DFT results

Crystal	Space group	System	Method	Average O–Al bond length over 2 bonds to the defect O [Å]
wurtzite aluminium nitride	P6₃mc, #186	O_N-Sc_Al, charge state -1, Cs symmetry	HSE06 at r2SCAN's lattice	1.779